Computed values

| Formula | Space group | Case | Method | Result |
|---|---|---|---|---|
| Ca2MgTe3 | C2/m | - | a fit to the RPA's screening (on r2SCAN's bands) | inverse screening length 1.18 Å⁻¹ |
| KDySiO4 | Pnma, #62 | - | r²SCAN | volume 14.4 A^3/atom |
| Ta3NbSi2 | Cmmm, #65 | - | r²SCAN | shear modulus of elasticity 120 GPa; Young's modulus (Y) 305 GPa |
| Cs2RbMg2Cl7 | I4/mmm, #139 | - | HSE06 | calculated band gap Eg 6.11 eV |
| Os2GeSi(10-2) surface | P21, #4 | - | r²SCAN | work function Φ 4.88 eV |
| Zn3BN3(21-30) surface | P63/mmc, #194 | - | r²SCAN | surface energy 1.06 J m⁻² |
| MgHfSe3 | P6322, #182 | - | r²SCAN | compression modulus 83 GPa |
| CmSiO4 | I41/amd, #141 | - | r²SCAN | volume 12.8 A^3/atom |
| MnIr2Cu | P4/nmm, #129 | - | r²SCAN | D_calc 15.82 g/cm^3; signed distance to the hull of all other phases (positive above) 75 meV atom⁻¹; cohesive energy of the solid 5.50 eV/atom; electronic DOS g(EF) 0.65 per eV per atom |
| Nb2Mn2FeAl | Cmcm, #63 | - | r²SCAN | maximum local moment m_max 2.39 μB; magnetisation μ0M 0.00 T; abs(P(EF)) 0.00 %; energy gain of the FM state over the most stable alternative spin configuration -64 meV per magnetic atom |
| α-LiGaO2 | - | point defect H_i | the study of a defect in HSE06 (on r2SCAN+rVV10's structures) | interstitial H donor level below the CBM (HSE06) 0.80 eV; defect acceptor ionization energy EA − EV calculated with HSE06 5.20 eV; HSE06 depth of the defect's deepest level from the nearer band edge 0.80 eV |
| SbSe2 | C2/m, #12 | - | r²SCAN | electronic contribution to the dielectric constant from r2SCAN 14.26 |